First-principles data

Ta-substituted InGaZnO₄ (R3m, 25% of the Ga sublattice, 3.1×10²¹ cm⁻³), gallium and zinc occupying different crystal layers, neutral dopant superlattice, r2SCAN cell parameters of the undoped host, SOC excluded by HSE06 on r²SCAN geometries (remark: not checked against measurements; dopant states pin the Fermi level, so the carrier count is an estimate) => mean energy of the third-lowest majority-spin Ta d level in the conduction band (above the valence band edge) 5.84 eV, bottom of the third-lowest majority-spin Ta d level in the conduction band (above the valence band edge) 5.52 eV, top of the third-lowest majority-spin Ta d level in the conduction band (above the valence band edge) 6.17 eV, filling of the third-lowest majority-spin Ta d level in the conduction band 0.0 %, share on Ta of the third-lowest majority-spin Ta d level in the conduction band 57 %